Computed values

Crystal & Space group & Functional & Bulk modulus [GPa] \\
\hline
KNa$_5$V$_2$O$_2$S$_6$ & Pna2$_1$ & PBEsol & 26 \\
MoSi$_2$N$_4$ & R3m & r2SCAN & 103 \\
PbVO$_3$ & Imma & r2SCAN+U & 44 \\
MgTaVCoIr2Sb3 & Pna21 & r2SCAN & 130 \\
Zr$_2$MoN$_2$ & I4/mmm & PBEsol & 269 \\
LiScIrSb & F-43m & r2SCAN & 131 \\
SrLaMoTcO$_6$ & Pc & r2SCAN+U & 179 \\
Cs$_2$Te$_2$S & Cc & r2SCAN+rVV10 & 13 \\
LaOSe & P2$_1$/c & r2SCAN & 81 \\
Ca$_2$Ti$_3$O$_8$ & R-3m & r2SCAN+rVV10 & 144 \\
TlPbCuSiO$_4$ & P2$_1$/c & r2SCAN+U & 20 \\
La$_2$SiO & P4/nmm & r2SCAN & 75 \\
Cs5ScWO4(BO3)2 & P21 & r2SCAN & 16 \\
Cu$_2$GaRhO$_4$ & P-3m1 & r2SCAN+U & 173 \\
Na$_2$CuSb & Cmcm & r2SCAN+rVV10 & 29 \\
CrMoO3 & R3c & r2SCAN+U & 212 \\